Within the study of a defect (r2SCAN, against HSE06's band edges, with one trapped carrier's self-interaction removed), an interstitial H atom in lanarkite-type Pb$_{2}$O$_{5}$Se is found to have a mid-gap defect formation energy in the most favourable chemical-potential limit of 0.88 eV.

Cu$_{3}$KS$_{2}$ (space group C2/m, #12) was studied in r2SCAN, where its density equals 4.31 g/cm3 and its crystal binding energy relative to isolated atoms equals 3.62 eV atom⁻¹. As measured, Cu3KS2 (CsAg3S2 type, C2/m) has a density of 4.46 g/cm³ (X-ray density, X-ray diffraction).

cubic BaF2 (space group Fm-3m) was studied in r2SCAN+rVV10, where its density equals 4.97 g/cm3 and its crystal binding energy relative to isolated atoms equals 5.56 eV atom⁻¹. In the lab, it shows a density of 4.89 g/cm³ (printed as specific gravity) and a cohesive energy of 5.31 eV per atom (heats of formation).

TaTi$_{2}$AgS$_{6}$ (space group R$\bar{3}$, #148) was studied in HSE06, where its calculated band gap equals 0.00 eV.

Tl$_{3}$IBr$_{2}$ (space group P4/mmm, #123) was studied in HSE06, where its calculated smallest direct gap equals 2.45 eV.

Ni9Zn2B8 (space group C2/m) was studied in r2SCAN, where its total magnetic moment per atom equals 0.00 μB per atom.

Within r2SCAN+rVV10, BaAlSi (space group P63/mmc) is found to have a total magnetic moment per atom of 0.00 μB per atom.

The (10$\bar{1}$2) face of CuSrSb (space group P6$_{3}$/mmc, #194) was studied in r2SCAN+rVV10, where its electron work function equals 3.37 eV.